compound  space group  functional  result
marcasite-type MnSb2  -  DFT-r2SCAN  states at Fermi level with spin-orbit coupling 0.36 per eV per atom
NbAmCu2Ra2O8  P4/mmm  r²SCAN+U  field gradient Vzz (Nb) -8.23 ×10²¹ V/m²; field gradient's asymmetry (Nb) 0.00; quadrupole coupling size (Nb) 63.6 MHz; highest NQR line (Nb) 10.6 MHz